{"compound": "non-crystalline InGaZnO4", "system": "O atom (bonded to 2 In and 2 Ga; 2.94 Å from the defect) at an O vacancy holding two H (charge 0; as two H on metals; the missing O was bonded to 3 In and 1 Zn; nearest metals In at 2.1 Å, In at 2.3 Å, Zn at 2.3 Å, In at 2.4 Å and Zn at 2.9 Å)", "method": "r2SCAN meta-GGA", "remark": "such values missed their lab check; a learned potential made the glass; includes a lasting rearrangement of the glass", "¹⁷O NMR quadrupolar coupling parameter C_Q [MHz]": 2.04, "asymmetry parameter of the nuclear quadrupole interaction": 0.62}